* BaC₂O₄·H₂O (space group C2/m): GGA-PBE ΔHf -1.60 eV/atom
* Gd₃InN (space group Pm-3m): GGA-PBE calculated band gap 0.00 eV
* RbBaBiSnTe4Se (space group Cmc21): r2SCAN+rVV10 ΔHf -0.91 eV/atom
* CsVCl3 (space group P63/mmc): r2SCAN+U fit to orders spin-wave bandwidth from exchange constants fitted to magnetic orderings 76 meV, Weiss temperature θ from a fit to spin-configuration energies -478 K, spin-wave speed c from a spin model fitted to the energies of magnetic orderings 34.9 km/s, mean-field Néel temperature T_N from energy mapping 452 K
* ThZr2SbO4 (space group P4/mmm): r²SCAN volume per atom 15.5 Å^3/atom
* LiMnCrF₆ (space group P4₂nm): a study of an altermagnet's splitting in HSE06 (with r2SCAN's k-mesh correction) (remark: from a coarse k-mesh) average altermagnetic splitting ⟨ΔE⟩ from HSE06 0.060 eV
* germania (GeO₂) (space group P4₁2₁2): r2SCAN+rVV10 net spin moment 0.00 μB/atom
* FeCrF6 (space group P42nm): r2SCAN+rVV10 highest magnetic moment on any atom 3.98 Bohr magnetons, saturation magnetization 0.24 T, E(lowest non-FM order) − E(FM) -54 meV per magnetic atom
* GdHf₂TaB₆ (space group Pm): r²SCAN B0 192 GPa
* Mn4Pt5Ga2 (space group P4mm): r²SCAN highest magnetic moment on any atom 4.08 Bohr magnetons, saturation magnetization 0.00 T, spin polarization ratio at the Fermi energy (absolute value) 0.0 %, E(lowest non-FM order) − E(FM) -99 meV per magnetic atom
* CsGaMo2O8 (space group P-3): r²SCAN volume per atom 17.9 Å^3/atom
* Ta₃W₅C₇ (space group P4/mmm): r²SCAN shear modulus G 219 GPa, E 546 GPa
* Hg3AlI4 (space group P-1): r2SCAN+D4 volumetric mass density 6.16 g/cm3, formation energy with respect to competing phases 23 meV atom⁻¹
* MgZnTi2O6 (space group R3): r²SCAN (remark: the crystal is unstable) −ΔE_rxn with Si(s) 3.03 eV per Si atom
* Na₂Fe₅O₈ (space group P-4): r²SCAN calculated band gap 0.00 eV
* Heusler Pd₂MnAl: r²SCAN (remark: the magnetic order is undecided) highest magnetic moment on any atom 4.07 Bohr magnetons, saturation magnetization 0.88 T, spin polarization ratio at the Fermi energy (absolute value) 19 %, E(lowest non-FM order) − E(FM) 1 meV per magnetic atom; vs measured: Pd2MnAl (cubic, Pm-3m): ordered moment = 4.4 μB (for Mn, 4.2 K)
* Rb₂MgSiS₄ (space group C2): HSE calculated band gap 4.33 eV
* CaPt(CN)2 (space group Imma): r²SCAN volumetric mass density 4.66 g/cm3, formation energy with respect to competing phases 230 meV atom⁻¹, atomization energy per atom 5.88 eV/atom, density of states at the Fermi energy 0.07 per eV per atom
* Ba₂HgO₂I₂ (space group C2/m): LDA ΔHf -1.98 eV/atom
* Cs₃Au₃SbP (space group R3m): HSE calculated direct band gap 1.83 eV
* La₂Cu₂I (space group R-3m): GGA-PBE volumetric mass density 6.29 g/cm3, formation energy with respect to competing phases 11 meV atom⁻¹, atomization energy per atom 3.96 eV/atom, density of states at the Fermi energy 0.77 per eV per atom
* HgPd(CN)₂ (space group I4/mmm): LDA ΔHf 0.53 eV/atom
* Na₂CuFe₂O₆ (space group C2): r2SCAN+U volumetric mass density 4.29 g/cm3, formation energy with respect to competing phases 66 meV atom⁻¹
* CsTlWO4 (space group P3m1): HSEsol volume per atom 21.4 Å^3/atom
* NaGaH₃ (space group P2₁/c): r²SCAN volume per atom 13.3 Å^3/atom
* SrMnO₂ (space group P4/mmm): r2SCAN+rVV10 ΔHf -2.52 eV/atom
* Ba₂SbI (space group R-3m): DD-RSH-CAM with spin-orbit coupling calculated band gap 1.66 eV
* Mn₂GeN₄ (space group Fd-3m): r²SCAN calculated direct band gap 0.57 eV
* NbMoS₂Br₂ (space group Imm2): r2SCAN+rVV10 net spin moment 0.00 μB/atom
* ZrI (space group R-3m): r2SCAN+D3 net spin moment 0.00 μB/atom
* Li₃Hg₂Re₃O₁₂ (space group I-4m2): r²SCAN calculated band gap 3.32 eV
* KAl₂Ge₂ (space group I4/mmm): r²SCAN ΔHf -0.17 eV/atom